First-principles data

molybdenite (MoS2) (space group P63/mmc), defect pair of substitutional Cl on the S site and interstitial H, 2H polytype, at the measured lattice, charge -1, Cs symmetry / r²SCAN / mean bond length d_H–Mo from the defect H to its 2 nearest Mo atoms (72-atom host supercell, 1×1×1 k-mesh): 1.807 Å / total magnetic moment (spin contribution): 1 μ_B